beta-Ga2O3 (space group C2/m), Zn on Ga's site, on the Ga site with 4 O neighbours at a mean 1.84 Å, net spin 1 μB at charge 0 and 0 μB at charge -1, in a metastable form at charge -1 by HSE06 hybrid DFT (remark: the carrier changes its orbital on the way; the host also self-traps holes; such barriers missed their lab check, and real ones can be far lower) => hole capture barrier from Marcus theory (initial charge state -1) 0.00 eV